DFT results

Ti at the Σ5 (310)[001] symmetric tilt grain boundary in bcc Mo, dopant on Mo site, 6.37 dopant atoms/nm²
functional: r2SCAN + Landauer transport
remark: this method missed its lab check on pure metals' clean boundaries; the solute hardly binds there; the solute's site lies off the boundary plane; may not be converged
additional specific resistance due to the solute: 0.269 fΩ m²
AR: 0.937 fΩ m²
mean electron reflection probability: 53.5 %
Landauer–Büttiker conductance per unit area: 0.5709 ×10¹⁵ S/m²